First-principles data

SrCdIn in C2/m
functional: HISS
computed band gap: 0.00 eV

K3YNb2O8 in P-3m1
functional: HSE06+BSE
binding energy of the lowest direct exciton: 1.705 eV
energy of the lowest bright exciton: 4.367 eV
refractive index at 589 nm with excitons: 1.877

Mg3ZnSi2O8 in Cm
functional: SevenNet-0+D3(BJ) (machine-learned potential)
formation energy: -2.56 eV/atom

TaIr2Ni in P4/mmm
functional: HSE06 hybrid DFT
lowest optical phonon at the zone centre (negative if imaginary): 121.6 cm⁻¹

CsRbNa2Ti2O6 in Amm2
functional: DFT (PBEsol)
remark: doubtful: the cell and its end members may not have kept one structure
energy of mixing from CsNaTiO3 and RbNaTiO3 in the Cmcm structure: 2.044 meV/atom

Mg4SSeTe2 in R3m
functional: r2SCAN meta-GGA
formation energy: -1.26 eV/atom

CsVS2 in C2/c, in the unit cell of CsVSe2
functional: r2SCAN meta-GGA
lowest optical phonon at the zone centre (negative if imaginary): 24.72 cm⁻¹

RhAsS in P213
functional: DFT (PBEsol)
volume: 15.9 Å³/atom